We ran DFT (PBE) on the (11-20) surface of MgSiN2 (P3m1) (6.2 Å film) and found that its electron affinity is 3.1 eV.

When a 2D slab of Sn2GeSe6 (P-31m, No. 162) (1 layer) is calculated with HSE06@PBE, the electron affinity is 5.2 eV.